First-principles data

crystal  space group  case  method  remark  result
BiOI  -  atomically thin sheet  DFT-PBEsol  -  mean in-plane Young's modulus of the sheet 87.17 N/m
cubic Np3Se4  I-43d, #220  uniaxially strained by +2.4% along [001]  DFT (LDA)  -  density of states within about 0.4 eV of the Fermi level 2.727 states/eV per atom; spin polarisation near the Fermi level 93.28 %; largest spin moment on one atom 3.770 μB
HfW2TaC4  C2/m  -  WC  doubtful: it includes the strain energy of another functional's geometry  formation energy -0.43 eV/atom
Fe2Co  P-3m1  -1.2% biaxial strain in the (0001) plane  hybrid DFT (HSE06)  -  net magnetic moment 2.53 μB/atom
monoclinic ordered Zr0.5Ti0.5Ge0.5Si1.5  C2, #5  uniaxially strained by +3.6% along [001]  DFT (r2SCAN)  -  volume 16.1 Å³/atom
HgPbMg2Te4  C2/m  -  DFT (r2SCAN)  -  density 6.907 g/cm³; mean distance to the nearest neighbour 3.022 Å; lattice constant a 14.53 Å; lattice constant b 4.345 Å; lattice constant c 7.473 Å; β of the conventional cell 99.71 °
cubic Ag3PSe4  P-43m, #215  -  DFT (r2SCAN)  -  volume 25.2 Å³/atom
monoclinic ordered HfTe0.25Se0.75  C2, #5  under biaxial strain of +0.8% in the (010) plane  SCAN+rVV10  -  volume 20.1 Å³/atom
monoclinic SnGe4Si7  Cm, #8  -3% biaxial strain in (010), no Poisson relaxation  DFT-PBEsol  -  energy relative to the unstrained cell 26.06 meV/atom; mean in-plane stress, positive in tension -6.686 GPa
trigonal BaZn2P2  P-3m1, #164  -  PET-OMAD-S (machine-learned potential)  -  shear modulus (Hill average) 39.83 GPa; Young's modulus (Hill average) 98.50 GPa; elastic constant C11 120.7 GPa; elastic constant C12 25.53 GPa; elastic constant C13 36.58 GPa; elastic constant C33 122.7 GPa
Mg3Pb3Cu4In4  Cm  Cm order with 88% unlike pairs  DFT-PBEsol  -  volume 20.6 Å³/atom
orthorhombic C7H13Cl2N  P212121, #19  P = 1 GPa  rVV10  without LO-TO splitting  highest zone-center phonon frequency 3062 cm-1
Sc4CSeS2  P-1  +2.4% biaxial strain in the (001) plane, other dimensions held  DFT (r2SCAN)  -  mean distance to the nearest neighbour 2.483 Å; shortest distance from C to its first shell of neighbours 2.321 Å; longest distance from C to its first shell of neighbours 2.441 Å
tetragonal TiAuAg  I4mm, #107  -  MACE-MPA-0 (machine-learned potential)  doubtful: the cell is unstable against strain in DFT  elastic constant C44 70.83 GPa; Poisson's ratio (Hill average) 0.351
monoclinic CsTaAs2O8  C2/m, #12  -  DFT (r2SCAN)  -  volume 17.9 Å³/atom
Co3Pd4Ni  Pmm2  -  DFT-PBEsol  -  volume 12.7 Å³/atom
tetragonal Sr5Ba  P4/mmm, #123  -  DFT-PBEsol  -  elastic constant C33 14.77 GPa; elastic constant C44 14.33 GPa; Poisson's ratio (Hill average) 0.263
tetragonal ordered Mg0.25Cd0.25Hg0.5Se  I-42m, #121  -  SevenNet-0 (machine-learned potential)  -  formation energy -0.55 eV/atom
cubic ordered KCd0.5Zn0.5F3  Fm-3m, #225  -  HLE16  -  mean electronic relative permittivity 1.892; long-wavelength refractive index (mean over directions) 1.376; birefringence (extraordinary less ordinary index) 0.000
orthorhombic Cs2PtBi2  Cmcm, #63  -  DFT (LDA)  doubtful: it includes the strain energy of another functional's geometry  formation energy -0.38 eV/atom
orthorhombic Zr2Zn3Al3  Pmmm, #47  +1.5% biaxial strain in (100), no Poisson relaxation  DFT-PBEsol  -  density of states within about 0.2 eV of the Fermi level 0.303 states/eV per atom; energy relative to the unstrained cell 5.645 meV/atom; mean in-plane stress, positive in tension 3.731 GPa
LaSO  Cmce  -  r²SCAN+rVV10  doubtful: it includes the strain energy of another functional's geometry  formation energy -3.02 eV/atom
trigonal ordered In0.25Ga0.75P0.25As0.75  P3m1, #156  -  M06  -  computed smallest direct gap 1.150 eV
tetragonal AgCuInGaSe4  I-4, #82  under biaxial strain of +3% in the (100) plane  DFT-PBEsol  -  energy relative to the unstrained cell 7.437 meV/atom; mean in-plane stress, positive in tension 1.650 GPa